Calculated properties

formula & space group & method & lattice energy (E$_{latt}$) [kJ mol⁻¹] \\
\hline
PCl3 & P-1 & r²SCAN+D4 & 42.5 \\
GeCl4 & P21/c & r²SCAN+D4 & 45.4 \\
monoclinic rhenium hexafluoride & C2/c & r²SCAN+rVV10 & 56.6 \\